{"compound": "orthorhombic In4GaP3As2", "space_group": "Imm2, orthorhombic", "method": "r²SCAN", "energy at which optical absorption first reaches 10 per micrometre [eV]": 2.127, "reflectance at 589 nm [%]": 34.84, "index of refraction n for 589 nm light": 3.825, "extinction coefficient k at 589 nm": 0.447, "index of refraction n for 193 nm light": 1.345, "extinction coefficient k at 193 nm": 2.552}
{"compound": "CsCl-type SrTe", "space_group": "Pm-3m", "method": "HSE", "energy at which optical absorption first reaches 10 per micrometre [eV]": 2.622, "reflectance at 589 nm [%]": 23.97, "index of refraction n for 589 nm light": 2.918, "extinction coefficient k at 589 nm": 0.012, "index of refraction n for 193 nm light": 1.532, "extinction coefficient k at 193 nm": 1.954, "experimental value": "SrTe (Fm-3m): refractive index = 2.408 (at 589 nm)"}
{"compound": "rhombohedral BaAl2HfO6", "space_group": "R-3, rhombohedral", "method": "GGA-PBEsol", "energy at which optical absorption first reaches 10 per micrometre [eV]": 5.415, "reflectance at 589 nm [%]": 9.783, "index of refraction n for 589 nm light": 1.910, "extinction coefficient k at 589 nm": 0.000, "index of refraction n for 193 nm light": 2.175, "extinction coefficient k at 193 nm": 0.743}
{"compound": "Mg4ZnHgAs4", "space_group": "P3m1", "system": "-4.5% uniaxial strain along [0001]", "method": "HSEsol", "energy at which optical absorption first reaches 10 per micrometre [eV]": 1.796, "reflectance at 589 nm [%]": 40.46, "index of refraction n for 589 nm light": 4.237, "extinction coefficient k at 589 nm": 1.020, "index of refraction n for 193 nm light": 1.229, "extinction coefficient k at 193 nm": 2.646}
{"compound": "tetragonal Tl4CdHgSi2Se8", "space_group": "P-42m, tetragonal", "method": "HSE", "energy at which optical absorption first reaches 10 per micrometre [eV]": 2.429, "reflectance at 589 nm [%]": 29.51, "index of refraction n for 589 nm light": 3.372, "index of refraction n for 193 nm light": 1.826, "extinction coefficient k at 193 nm": 1.994}
{"compound": "KAlSiO4", "space_group": "I-4", "system": "-1.5% biaxial strain in the (001) plane, other dimensions held", "method": "mBEEF", "energy at which optical absorption first reaches 10 per micrometre [eV]": 7.498, "reflectance at 589 nm [%]": 4.111, "index of refraction n for 589 nm light": 1.509, "extinction coefficient k at 589 nm": 0.000, "index of refraction n for 193 nm light": 1.675, "extinction coefficient k at 193 nm": 0.003, "experimental value": "unstrained KAlSiO4 (kaliophilite): refractive index = 1.532 (at 589 nm)"}
{"compound": "chalcopyrite silver aluminum selenide", "space_group": "I-42d, tetragonal", "method": "r2SCAN0", "energy at which optical absorption first reaches 10 per micrometre [eV]": 4.521, "reflectance at 589 nm [%]": 16.39, "index of refraction n for 589 nm light": 2.361, "extinction coefficient k at 589 nm": 0.000, "index of refraction n for 193 nm light": 2.687, "extinction coefficient k at 193 nm": 1.319, "experimental value": "refractive index = 2.47 (chalcopyrite)"}
{"compound": "tetragonal SnGeO4", "space_group": "I-4, tetragonal", "method": "HSE", "energy at which optical absorption first reaches 10 per micrometre [eV]": 5.230, "reflectance at 589 nm [%]": 4.854, "index of refraction n for 589 nm light": 1.565, "extinction coefficient k at 589 nm": 0.000, "index of refraction n for 193 nm light": 1.832, "extinction coefficient k at 193 nm": 0.490}
{"compound": "trigonal SrCu2GeSe4", "space_group": "P3221, trigonal", "system": "cell parameters taken from SrCu2GeS4", "method": "GGA-PBEsol", "energy at which optical absorption first reaches 10 per micrometre [eV]": 1.698, "reflectance at 589 nm [%]": 36.49, "index of refraction n for 589 nm light": 3.640, "extinction coefficient k at 589 nm": 1.182, "index of refraction n for 193 nm light": 1.978, "extinction coefficient k at 193 nm": 1.954}
{"compound": "montroydite (mercuric oxide)", "system": "-2.4% [010] uniaxial strain, lateral dimensions fixed", "method": "r2SCAN+D3(BJ)", "energy at which optical absorption first reaches 10 per micrometre [eV]": 2.798, "reflectance at 589 nm [%]": 21.67, "index of refraction n for 589 nm light": 2.712, "extinction coefficient k at 589 nm": 0.266, "index of refraction n for 193 nm light": 1.844, "extinction coefficient k at 193 nm": 1.107, "experimental value": "unstrained HgO (Pnma): refractive index = 2.5 (293 K)"}
{"compound": "CaAg2S2", "space_group": "P-3m1", "system": "at 5 GPa", "method": "GW (G₀W₀@HSE06)", "energy at which optical absorption first reaches 10 per micrometre [eV]": 3.811, "reflectance at 589 nm [%]": 20.53, "index of refraction n for 589 nm light": 2.657, "extinction coefficient k at 589 nm": 0.004, "index of refraction n for 193 nm light": 2.595, "extinction coefficient k at 193 nm": 1.617}
{"compound": "trigonal Ca3In3Sn2VO14", "space_group": "P321, trigonal", "method": "DD-r2SCANH", "energy at which optical absorption first reaches 10 per micrometre [eV]": 4.013, "reflectance at 589 nm [%]": 10.40, "index of refraction n for 589 nm light": 1.952, "index of refraction n for 193 nm light": 2.040, "extinction coefficient k at 193 nm": 0.682}
{"compound": "tetragonal K2SnCl4I2", "space_group": "I4/mmm, tetragonal", "system": "cell parameters taken from Rb2SnCl4I2", "method": "r²SCAN", "energy at which optical absorption first reaches 10 per micrometre [eV]": 5.427, "reflectance at 589 nm [%]": 10.98, "index of refraction n for 589 nm light": 1.990, "extinction coefficient k at 589 nm": 0.026, "index of refraction n for 193 nm light": 2.290, "extinction coefficient k at 193 nm": 1.160}
{"compound": "MgAl2SnO6", "space_group": "P-3m1", "system": "at 3 GPa", "method": "HSE06+D3", "energy at which optical absorption first reaches 10 per micrometre [eV]": 6.443, "reflectance at 589 nm [%]": 7.157, "index of refraction n for 589 nm light": 1.730, "extinction coefficient k at 589 nm": 0.012, "index of refraction n for 193 nm light": 1.928, "extinction coefficient k at 193 nm": 0.149}
{"compound": "Fr2KScCl6", "space_group": "Fm-3m", "system": "on the lattice of Fr2KAlCl6", "method": "GGA-PBEsol", "energy at which optical absorption first reaches 10 per micrometre [eV]": 4.411, "reflectance at 589 nm [%]": 9.785, "index of refraction n for 589 nm light": 1.910, "extinction coefficient k at 589 nm": 0.000, "index of refraction n for 193 nm light": 1.980, "extinction coefficient k at 193 nm": 0.795}
{"compound": "trigonal strontium borophosphate (SrBPO5)", "space_group": "P3221, trigonal", "system": "cell parameters taken from BaBPO5", "method": "LC-ωPBE", "energy at which optical absorption first reaches 10 per micrometre [eV]": 14.30, "reflectance at 589 nm [%]": 3.389, "index of refraction n for 589 nm light": 1.451, "extinction coefficient k at 589 nm": 0.000, "index of refraction n for 193 nm light": 1.488, "extinction coefficient k at 193 nm": 0.000}
{"compound": "trigonal CsKSF6", "space_group": "P312, trigonal", "system": "cell parameters taken from CsKSeF6", "method": "DD-RSH-CAM", "energy at which optical absorption first reaches 10 per micrometre [eV]": 8.392, "reflectance at 589 nm [%]": 2.916, "index of refraction n for 589 nm light": 1.412, "extinction coefficient k at 589 nm": 0.000, "index of refraction n for 193 nm light": 1.539, "extinction coefficient k at 193 nm": 0.000}
{"compound": "orthorhombic AgH2OCl", "space_group": "Pmma, orthorhombic", "system": "-2% (001) biaxial strain", "method": "GGA-PBEsol", "energy at which optical absorption first reaches 10 per micrometre [eV]": 3.815, "reflectance at 589 nm [%]": 12.09, "index of refraction n for 589 nm light": 2.066, "extinction coefficient k at 589 nm": 0.015, "index of refraction n for 193 nm light": 1.944, "extinction coefficient k at 193 nm": 0.730}
{"compound": "Bi3GaS3Te3", "space_group": "Pm", "system": "+2.4% biaxial strain in the (001) plane", "method": "r²SCAN", "energy at which optical absorption first reaches 10 per micrometre [eV]": 1.778, "reflectance at 589 nm [%]": 47.36, "index of refraction n for 589 nm light": 5.033, "extinction coefficient k at 589 nm": 1.360, "index of refraction n for 193 nm light": 0.988, "extinction coefficient k at 193 nm": 1.510}
{"compound": "Ca3Ga2O6", "space_group": "I4/mmm", "system": "+1% uniaxial strain along [100]", "method": "GGA-PBEsol", "energy at which optical absorption first reaches 10 per micrometre [eV]": 4.383, "reflectance at 589 nm [%]": 13.38, "index of refraction n for 589 nm light": 2.153, "extinction coefficient k at 589 nm": 0.000, "index of refraction n for 193 nm light": 2.640, "extinction coefficient k at 193 nm": 0.823}
{"compound": "monoclinic Na2YAsO4", "space_group": "P2/m, monoclinic", "method": "GGA-PBEsol", "energy at which optical absorption first reaches 10 per micrometre [eV]": 3.450, "reflectance at 589 nm [%]": 19.19, "index of refraction n for 589 nm light": 2.557, "extinction coefficient k at 589 nm": 0.068, "index of refraction n for 193 nm light": 2.102, "extinction coefficient k at 193 nm": 1.751}
{"compound": "orthorhombic Cs2Cu2ZrTe4", "space_group": "C222, orthorhombic", "method": "HSE", "energy at which optical absorption first reaches 10 per micrometre [eV]": 2.607, "reflectance at 589 nm [%]": 23.57, "index of refraction n for 589 nm light": 2.887, "extinction coefficient k at 589 nm": 0.023, "index of refraction n for 193 nm light": 1.944, "extinction coefficient k at 193 nm": 1.536}
{"compound": "monoclinic Pd2PtCd2O8", "space_group": "C2/m, monoclinic", "method": "HSE", "energy at which optical absorption first reaches 10 per micrometre [eV]": 3.074, "reflectance at 589 nm [%]": 21.54, "index of refraction n for 589 nm light": 2.732, "extinction coefficient k at 589 nm": 0.000, "index of refraction n for 193 nm light": 2.119, "extinction coefficient k at 193 nm": 1.954}
{"compound": "cubic Rb2InBiI6", "space_group": "Fm-3m, cubic", "method": "evGW0@r2SCAN", "energy at which optical absorption first reaches 10 per micrometre [eV]": 1.857, "reflectance at 589 nm [%]": 32.72, "index of refraction n for 589 nm light": 3.339, "extinction coefficient k at 589 nm": 1.013, "index of refraction n for 193 nm light": 1.706, "extinction coefficient k at 193 nm": 0.430}
{"compound": "monoclinic Cs4BiSbO5", "space_group": "Cm, monoclinic", "method": "mBJ", "energy at which optical absorption first reaches 10 per micrometre [eV]": 3.757, "reflectance at 589 nm [%]": 8.454, "index of refraction n for 589 nm light": 1.820, "extinction coefficient k at 589 nm": 0.000, "index of refraction n for 193 nm light": 1.820, "extinction coefficient k at 193 nm": 0.640}
{"compound": "2H-silver aluminate", "method": "r²SCAN", "energy at which optical absorption first reaches 10 per micrometre [eV]": 3.375, "reflectance at 589 nm [%]": 17.62, "index of refraction n for 589 nm light": 2.446, "extinction coefficient k at 589 nm": 0.000, "index of refraction n for 193 nm light": 0.865, "extinction coefficient k at 193 nm": 1.143}
{"compound": "trigonal AlAsSiS", "space_group": "P3m1, trigonal", "system": "(0001) in-plane biaxial strain of +1%, no out-of-plane cell relaxation", "method": "rev-vdW-DF2", "energy at which optical absorption first reaches 10 per micrometre [eV]": 2.329, "reflectance at 589 nm [%]": 32.75, "index of refraction n for 589 nm light": 3.654, "extinction coefficient k at 589 nm": 0.267, "index of refraction n for 193 nm light": 1.513, "extinction coefficient k at 193 nm": 2.919}
{"compound": "pyrite-type GeN2", "space_group": "Pa-3", "system": "-2% uniaxial strain along [111]", "method": "HSE", "energy at which optical absorption first reaches 10 per micrometre [eV]": 5.289, "reflectance at 589 nm [%]": 16.92, "index of refraction n for 589 nm light": 2.397, "extinction coefficient k at 589 nm": 0.000, "index of refraction n for 193 nm light": 3.001, "extinction coefficient k at 193 nm": 0.359}
{"compound": "orthorhombic barium metasilicate", "method": "rSCAN", "energy at which optical absorption first reaches 10 per micrometre [eV]": 6.529, "reflectance at 589 nm [%]": 7.054, "index of refraction n for 589 nm light": 1.723, "extinction coefficient k at 589 nm": 0.000, "index of refraction n for 193 nm light": 2.151, "extinction coefficient k at 193 nm": 0.119, "experimental value": "refractive index = 1.67"}
{"compound": "tetragonal SrCaSn2O6", "space_group": "P4/mmm, tetragonal", "method": "DD-PBE0", "energy at which optical absorption first reaches 10 per micrometre [eV]": 5.881, "reflectance at 589 nm [%]": 8.824, "index of refraction n for 589 nm light": 1.845, "extinction coefficient k at 589 nm": 0.000, "index of refraction n for 193 nm light": 2.120, "extinction coefficient k at 193 nm": 0.186}
{"compound": "Föppl-structure lithium peroxide", "system": "+1.5% [1-100] uniaxial strain, lateral dimensions fixed", "method": "HSE", "energy at which optical absorption first reaches 10 per micrometre [eV]": 6.979, "reflectance at 589 nm [%]": 5.516, "index of refraction n for 589 nm light": 1.614, "extinction coefficient k at 589 nm": 0.000, "index of refraction n for 193 nm light": 1.781, "extinction coefficient k at 193 nm": 0.106}
{"compound": "HgTe", "space_group": "P3221", "system": "-2.4% uniaxial strain along [0001]", "method": "r²SCAN", "energy at which optical absorption first reaches 10 per micrometre [eV]": 1.905, "reflectance at 589 nm [%]": 50.29, "index of refraction n for 589 nm light": 5.398, "extinction coefficient k at 589 nm": 1.582, "index of refraction n for 193 nm light": 1.092, "extinction coefficient k at 193 nm": 1.582, "experimental value": "unstrained HgTe (F-43m): refractive index = 3.7"}